DFT (LDA) run on Ga-substituted SrZrO3 perovskite (2 Ga replacing Zr, 1 O vacancy, 8-f.u. cell), lowest-energy configuration found, zero stress, Amm2, pseudocubic axes a ≤ b ≤ c, single domain at 0 K, clamped strain (remark: not checked against measurements; the cell is polar, so this may be a frozen ferroelectric's response; its symmetry isn't settled) finished: dielectric constant along c between fields of ±1 MV/cm = 33.1, electric-field-induced polarisation in the c direction at 1 MV/cm = 2.84 μC cm⁻², stored energy density at 1 MV/cm along the c axis = 1.42 J/cm³
RPBE on rescaled r²SCAN geometries run on Mo3Al in Pm-3n, free-standing 1.42 nm thick (100) film, 11 atomic layers, both faces Al/Mo-terminated, 300 K, current along the less conductive in-plane <100> axis (remark: not checked against measurements) finished: ballistic-limit G/W = 9.63 G₀/nm, Sharvin conductance per unit area = 0.520 ×10¹⁵ S/m², (G_bal/A)/(G_bal/A)_bulk = 0.923, conductivity normalised by its bulk value at the same constant τ = 0.723
optB88-vdW//rev-vdW-DF2 run on elementary step CH3CH(CH3)OH* → CH3CH(CH2)OH* + H* on Cl-covered Mo(110) with 8.0 preadsorbed Cl atoms per nm², slab cell with a surface area of 1.12 nm² (remark: the same calculation in rev-vdW-DF2 missed its lab check on clean surfaces' barriers; the layer rearranges into a higher form than its reference, and a lower one may exist; the barrier may be too high, as the path starts above the reactants' lowest state) finished: E_TS − E_IS, with the adsorbed reactant as initial state = 1.77 eV
HSE06 on r²SCAN geometries run on a-InGaZnO (In:Ga:Zn = 4:2:3), O atom (bonded to 3 In and 1 Zn; 3.96 Å from the defect) at an O vacancy (charge +2; the missing O was bonded to 2 In, 1 Ga and 1 Zn; nearest metals In at 2.1 Å, Zn at 2.3 Å, Ga at 2.5 Å, In at 2.7 Å and In at 3.4 Å) (remark: such values missed their lab check; a learned potential made the glass) finished: ¹⁷O C_Q = -3.40 MHz
hybrid DFT (HSE06) run on V_O + H near the Al2O3/GaN(0001) interface, a-Al2O3/GaN(0001) Ga-face, interface 1, 1.1 Å into the a-Al2O3 (remark: one site in one model; includes a wider rearrangement of the stack; not checked against measurements) finished: H binding energy (positive if bound) relative to interstitial H 5.1 Å into amorphous Al2O3, Fermi level at the CBM of GaN = 0.71 eV
DFT (r2SCAN) run on a-InZnO (In:Zn = 1:5), O atom (bonded to 2 In and 1 Zn; to 2 In and 2 Zn without the defect; 2.76 Å from the defect) at an O vacancy holding one H (charge -1; as H on metal; the missing O was bonded to 2 In and 1 Zn; nearest metals In at 1.7 Å, Zn at 1.8 Å, In at 2.6 Å, Zn at 2.8 Å and In at 3.0 Å) (remark: not checked against measurements; a learned potential made the glass; it may ionize in a larger cell; metals trap two of the electrons, and in HSE06 such forms are almost never as stable as charge +1; without the cell's charged background, about 0.2 eV higher per unit of positive charge; with the core hole its sign may differ) finished: initial-state O 1s core-level binding energy shift relative to the O average in the defect-free film = -0.33 eV, initial-state chemical shift of the O 1s XPS binding energy from the same atom's defect-free value = 0.23 eV
DFT (r2SCAN) run on Bi-doped ZnO (P63mc, 1.39% of Zn sites substituted, 5.9×10²⁰ cm⁻³), neutral dopants arranged periodically, fixed undoped r2SCAN cell, without spin-orbit interaction (remark: not checked against measurements) finished: E_F relative to the CB edge = 0.738 eV
HISS + one-dimensional multiphonon theory with HSE06 coupling run on β-trisilicon tetranitride in P63/m, H interstitial neighboring C substituting for N, N site in a shell of 3 Si, mean radius 1.73 Å, charge states +2 and +1 with net moments of 0 μB and 1 μB respectively, the +1 state being metastable (remark: one charge is never the lowest (negative U); the pair isn't bound at some charges; one vibration describes it poorly; such values missed their lab check badly, and real capture can be far faster) finished: hole capture cross-section σ_p at 300 K via direct multiphonon emission, defect charge q = +1 before capture = 1.6e-22 cm²
transition-state theory on PBEsol with r²SCAN+rVV10's prefactor run on single titanium adatom at the B-type step edge, with its triangular microfacet, on silver (111) (remark: the same calculation in r2SCAN+rVV10 missed its lab check on barriers; the adatom is metastable, as it's lower once it enters or rearranges the surface) finished: k_edge per path for hopping along the step foot (T = 25 °C) = 5.2e+07 s⁻¹, k_edge per path for hopping along the step foot (T = 100 °C) = 4.5e+08 s⁻¹, k_edge per path for hopping along the step foot (T = 250 °C) = 5.3e+09 s⁻¹, k_edge per path for hopping along the step foot (T = 400 °C) = 2.1e+10 s⁻¹
DD-RSH-CAM run on tetragonal PbTiO3 in P4mm, Mo on Pb's site (remark: less sure for a partly filled d or f shell) finished: charge-state transition level (2+/1+) referenced to the VBM = 2.17 eV, charge-state transition level (2+/1+) under the CBM = 1.69 eV
DFT (r2SCAN) run on Sn-substituted Pca2₁ Hf0.5Zr0.5O2, 6.25% of cation sites, biaxially strained (+2%) (111) film, single Hf15Zr15Sn2O64 SQS, coherent polarization reversal, O-crossing path through Pbcm (cation planes traversed) (remark: the same calculation in r2SCAN+rVV10 missed its lab check; real films switch at far lower fields) finished: forward intrinsic coercive field (maximum-slope estimate from the switching path) = 16.0 MV/cm, intrinsic E_c from the steepest slope of the path (backward) = 16.7 MV/cm
PBEsol (partly with r²SCAN force constants) + T-matrix run on gallium mononitride (GaN), vacancy on N's site, defect charge of +1 (remark: not checked against measurements; the defect's scattering is probably a little low; a charged defect's resonance can depend on the cell's size; a lower structure may have been missed; this charge state may not be the stable one) finished: lowest resonant phonon-scattering frequency, sharp or broad, from the scattering phase shifts = 2.5 THz
DFT (r2SCAN) run on monoclinic ZrO2 in P21/c, N on O's site next to Ta on Zr's site, in its lowest form at each charge (remark: the pair may not be bound; the supercell may bias an open shell's anisotropy; not checked against measurements) finished: rate of change of the formation energy with equibiaxial tensile strain in (001), charge +3, Fermi level at the top of the valence band = 69 meV/%, strain derivative of the defect formation energy under uniaxial tension along [100], charge state +3, Fermi level at the VBM = 52 meV/%
TASK run on defect complex of N_O and H near the interface of amorphous Al2O3 on amorphous InGaZn4O7, a-InGaZn4O7 side of interface 1, d = 6.4 Å (remark: one site in one model; a metastable level in HSE06; the glass itself may hold the carrier; includes a wider rearrangement of the stack; the same calculation in HSE06 missed its lab check) finished: +4/+3 trap level above the valence band edge of amorphous InGaZn4O7 = 0.39 eV
DFT (r2SCAN) run on rhodium monosilicide (RhSi) in Pnma, dissolved V, chemical-potential range limited by precipitation of the pure elements or by vacancies forming spontaneously, without other compounds as competing phases (remark: not checked against measurements) finished: equilibrium E_a for interstitial diffusion from the ground-state site, Rh-rich = 3.22 eV, equilibrium E_a for interstitial diffusion from the ground-state site, Si-rich = 4.00 eV
hybrid DFT (HSE06) run on trigonal yttrium oxide fluoride, Se substituting for O (remark: a charge may not be stable; the carriers may be the host's own) finished: ZPL (h⁺ capture at q = -1) = 5.96 eV, d_FC (hole capture, initial charge state -1) = 1.13 eV, ⟨ħω⟩ (h⁺ capture, initial q = -1) = 57 meV, lower bound on the Huang–Rhys factor S for hole capture in charge state -1 = 19.7, ΔE_b (classical, nonradiative hole capture, q = -1) = 5.19 eV, PL band maximum ħω_max for radiative capture of a VBM hole in charge state -1 = 4.84 eV
HSE06 + a hydrogenic model with r²SCAN's band mass run on ordered AlSb0.75As0.25 in P-43m, Te substituting for Sb, alloy with an ordered atomic arrangement (remark: spin-orbit coupling matters here, and is left out; this method missed its lab check) finished: charge-state transition level (1+/0) referenced to the VBM = 1.40 eV, charge-state transition level (1+/0) under the CBM = 0.02 eV
ωB97M-V//ωB97X-D3(BJ) run on gas-phase protolytic ligand exchange between TaBr5 and (CH3)2NNH2 forming Ta(CH3N(CH3)NH)Br4 and HBr (remark: this method missed its lab check on activation energies) finished: enthalpic barrier at 298 K from infinitely separated reactants along the singlet reaction path = -10.8 kJ mol⁻¹
rev-vdW-DF2 run on H-passivated diamond(111) surface, with every outermost C atom capped by one H, ordered monolayer of the alkene C8H8 (C-H* + R-CH=CH2 → C-CH2CH2R*, R = phenyl), molecules packed at 5.21 per nm², 2 to a cell (remark: this kind of calculation missed its lab check; such changes were mostly too negative) finished: coating-induced vacuum level shift without band bending = -0.31 eV
DFT (r2SCAN) run on cuprite red copper oxide, O vacancy neighboring N substituting for O, charge -1, Cs but nearly C3v symmetry, local vibrational mode: the highest of 3 (remark: its lab check passed, but had no case like this; the structure may be metastable in r2SCAN) finished: isotopic shift in harmonic frequency on replacing the defect's ¹⁴N with ¹⁵N = -19.2 cm⁻¹
DFT (r2SCAN) run on amorphous Ga-Zn oxide (Ga:Zn = 2:1), O atom (bonded to 1 Ga and 2 Zn; 2.98 Å from the defect) at an O vacancy (charge +2; the missing O was bonded to 2 Ga and 1 Zn; nearest metals Ga at 2.3 Å, Zn at 2.3 Å, Ga at 2.4 Å, Ga at 3.1 Å and Ga at 3.4 Å) (remark: not checked against measurements; a learned potential made the glass; without the cell's charged background, about 0.2 eV higher per unit of positive charge; with the core hole its sign may differ) finished: initial-state O 1s core-level binding energy shift relative to the O average in the defect-free film = -0.57 eV, initial-state chemical shift of the O 1s XPS binding energy from the same atom's defect-free value = 0.31 eV
HSE06 ΔSCF on r²SCAN geometries run on a-GaZnO (Ga:Zn = 1:1), Ga atom (neighbours O at 1.82, 1.83 and 1.88 Å; H at 1.63 Å; nearest metal Ga at 3.03 Å; 1.63 Å from the defect) at an O vacancy holding one H (charge -1; as H on metal; the missing O was bonded to 1 Ga and 2 Zn; nearest metals Ga at 1.7 Å, Zn at 2.0 Å, Zn at 2.3 Å, Zn at 2.8 Å and Ga at 3.6 Å) (remark: not checked against measurements; a learned potential made the glass; it may ionize in a larger cell; metals trap two of the electrons; without the cell's charged background, about 0.2 eV higher per unit of positive charge) finished: gallium 2p core-level binding energy minus its mean value in the film without defects = 0.25 eV
HISS run on H interstitial in 3:1:2 (In:Hf:Zn) amorphous In-Hf-Zn oxide, E_F at the CBM, referenced to ½H2 (remark: a learned potential made the glass; not checked against measurements; some of its traps are shallow in r2SCAN, and may ionise in a larger cell) finished: formation energy standard deviation among defect sites, charge -1 = 0.42 eV
DFT (r2SCAN) run on niobium diboride (NbB2) in P6/mmm, added Mg atom, in a B site, the original B pushed off it finished: magnetic moment on the Mg atom = 0 Bohr magnetons, V_rel = 22.4 Å^3, minimum Mg-B distance = 2.05 angstrom, minimum Mg-Nb distance = 2.60 angstrom
ωB97M-V/SMD//B3LYP-D4 run on second transition state in the aqueous oxidation of the Si-H bond of SiH2(NH2)-H (a cluster model of hydrogen-rich nitride or polysilazane) by H2O2, 3 further explicit waters, etchant at 1 mol/L, multistep oxidation; at this point: H-O forms, Si-H breaks and O-O breaks (remark: probably too high, as this functional overestimates saddles with a long O-O bond) finished: Si(central)–H(leaving) Wiberg index = 0.55, partial charge on the central Si from IAO population analysis = 1.09 e, q_IAO(leaving H) = -0.13 e
B3LYP-D4/C-PCM run on SiH(GeH3)(OH)-H + HF2⁻ (aqueous Si-H cleavage, SiGe cluster model), 3 extra explicit H2O, [etchant] = 1 M, associative pathway (remark: this method missed its lab check) finished: ΔG(lower → upper point) at T = 25 °C using the barrier-determining pair from ωB97M-V = 61.7 kJ mol⁻¹
optB88-vdW//rev-vdW-DF2 run on reaction Mo(N(CH3)2)4* → Mo(N(CH3)2)3* + N(CH3)2* on Si-terminated tetragonal MoSi2(112) precovered with 4.8 I per nm², slab cell with a surface area of 1.65 nm² (remark: the same calculation in rev-vdW-DF2 missed its lab check on clean surfaces' barriers; includes a transfer of charge that depends on the cell, and is probably overstated; the surface itself rearranges; the layer rearranges into a higher form than its reference, and a lower one may exist; only an estimate, as no saddle converged) finished: E_TS − E_IS, with the adsorbed reactant as initial state = 1.34 eV
r²SCAN molecular dynamics run on hydroxylated monoclinic HfO2(-111), with 2.3 terminal OH, 2.3 bridging OH and 2.3 H2O per nm², recoil ejection of Hf from the surface, kick along the outward normal to the Hf atom, which has 6 Hf-O bonds to the surface and lies 2.31 Å below the highest atom, 1.31 nm² cell at 0 K (remark: not checked against measurements; may be off, as the trajectory didn't conserve energy well; it passes close to another atom; a weaker kick sends it skimming sideways, and might free it in the end; from the kinematics of one elastic head-on hit from behind, so not a sputtering threshold) finished: minimum incident He ion energy to reach the recoil threshold = 237 eV, minimum incident Ne ion energy to reach the recoil threshold = 55.6 eV, minimum incident Ar ion energy to reach the recoil threshold = 34.0 eV, minimum incident Kr ion energy to reach the recoil threshold = 23.3 eV, minimum incident Xe ion energy to reach the recoil threshold = 20.8 eV, electron energy at which the maximum energy transfer T_max equals the threshold recoil energy = 885 keV
PBEsol on r²SCAN geometries run on Ru-Al compound Ru2Al3 in I4/mmm, Ir diffusion by exchange with a vacancy, substituting for Al, as a complex with a vacant Al site (remark: not checked against measurements; the host rearranges differently round the pair and the lone vacancy; in the lowest pair an atom of Ru has filled the Al vacancy and left its own site empty) finished: solute–vacancy binding energy (positive = attractive) = 0.83 eV
hybrid DFT (HSE06) run on aluminium nitride (AlN), Mo substituting for Al, spin-polarized, total moment 3 μB at charge state 0 and 4 μB at charge state -1, not the lowest-energy structure but a metastable one at charge state 0 (remark: such values missed their lab check) finished: E_rel (q = 0, from the q = -1 geometry) = 0.72 eV, electron–phonon coupling strength (Huang–Rhys factor) in charge state 0, from the geometry of charge state -1 = 13, effective phonon energy ħΩ in charge state 0, along the 0/-1 configuration coordinate = 45 meV, E_rel (q = -1, from the q = 0 geometry) = 0.71 eV, electron–phonon coupling strength (Huang–Rhys factor) in charge state -1, from the geometry of charge state 0 = 13, effective phonon energy ħΩ in charge state -1, along the 0/-1 configuration coordinate = 44 meV
DFT (PBEsol) run on α-cristobalite SiO2(101) with 4.9 single silanols per nm², band of the O-H stretch of hydrogen-bonded OH bonded to Si (one mode per cell) at the reacting site before the step O-HfCl3* + H2S → O-HfCl2(SH)* + HCl (earlier: HfCl4 binds at O-H and loses Cl as HCl), 1.6 nm² cell (remark: not checked against measurements; rough, from few k-points) finished: infrared intensity per cell, sum of the two in-plane polarizations = 770 km/mol
LAK ΔSCF on r²SCAN geometries run on a-InGaO (In:Ga = 1:1), In atom (with a share of the trapped electrons; neighbours O at 2.07, 2.25, 2.27 and 2.30 Å; nearest metal In at 2.75 Å; 1.87 Å from the defect) at an O vacancy with one H 2.5 Å away (charge -1; as H on metal; the missing O was bonded to 3 In; the metals nearest to the vacant site are In at 1.6 Å, In at 1.9 Å, In at 2.2 Å, Ga at 3.2 Å and In at 3.5 Å) (remark: not checked against measurements; a learned potential made the glass; metals trap two of the electrons, and in HSE06 such forms are almost never as stable as charge +1; without the cell's charged background, about 0.2 eV higher per unit of positive charge) finished: indium 3d core-level binding energy minus its mean value in the film without defects = -0.07 eV